Computed values

r²SCAN predicts that BaNiAs2 in Cmcm has a crystal density of 6.637 g/cm³, an average nearest-neighbor distance of 2.650 Å, an a-axis lattice constant of 4.647 Å, a b lattice parameter of 16.74 Å, a lattice constant c of 4.449 Å and an average nearest-neighbor distance at the 5-coordinate Ni site of 2.470 Å.

PET-OMat-S (machine-learned potential) predicts that Ti2BN in No. 63 (+0.75% shear strain between [100] and [010]) has an E_strain of 0.213 meV/atom and a tangential stress of 0.972 GPa.

SG4 gives In4As3Sb in No. 156 a volume per atom of 29.7 A^3/atom.

r²SCAN+D3(BJ)-ATM gives BaV2PdO8 in No. 147 a lowest optical phonon frequency at Γ (imaginary shown as negative) of 83.71 1/cm, a mean clamped-ion dielectric constant of 5.288, a polarization-averaged long-wavelength refractive index of 2.300 and a birefringence Δn (ne − no) of -0.260.

LDA predicts that Ga4Te2SeS in No. 160 has a volume per atom of 25.2 A^3/atom.

HSE06 predicts that MgAg2Al2 in No. 12 (at 4.5 GPa) has a theoretical Eg of 0.00 eV.

PET-OMat-S (machine-learned potential) predicts that In6P3AsSb2 in No. 156 has a lowest optical phonon frequency at Γ (imaginary shown as negative) of 23.46 1/cm.

PBEsol predicts that SiGe3C4 in No. 6 (remark: doubtful: the cell and its end members may not have kept one structure) has a ΔE_mix vs. Ama2 SiC and Ama2 GeC of 28.98 meV/atom.

r²SCAN predicts that Ti3VC2Si2 in No. 156 (on the lattice of Ti3VC2Ge2) has a room-temperature resistivity of 45.6 μΩ cm.

HSE06 predicts that HfSnSi2CGe3 in Cm has a N(E) within ~0.2 eV of EF of 0.073 states/eV per atom.

TM gives CdBi3N in No. 221 a volume per atom of 23.9 A^3/atom.

r²SCAN gives Rb2LaBiTe4 in No. 10 a mean clamped-ion dielectric constant of 7.176 and a polarization-averaged long-wavelength refractive index of 2.679.